Calculated properties

BeGeN2 in Pna21 by r²SCAN+SOC -> valence-band spin splitting 0.00 meV, conduction band spin-splitting energy 0.00 meV